First-principles data

According to DD-PBE0 on HSE06 geometries, the vacancy–gallium complex (V_Mg–Ga_Mg) in MgO (charge +2, spin 3/2, about C2v symmetry, nucleus: Mg with 6 O at 2.03 to 2.20 Å, 4.78 Å from the atom with the most spin, mean of 2 alike) (remark: the isotropic part lacks core polarization) has an isotropic ²⁵Mg hyperfine coupling a of 1.35 MHz and an axial ²⁵Mg hyperfine coupling b (A∥ = a + 2b) of -0.23 MHz.